First-principles data

1. cadmium tin diarsenide (CdSnAs$_2$) (R$\bar{3}$m): PBE+D2 N(E) within ~0.2 eV of E$_F$ 0.532 states/eV per atom, mean Fermi speed 7.916 10⁵ m/s, relative energy vs. the I$\bar{4}$2d polymorph 7.30 meV atom⁻¹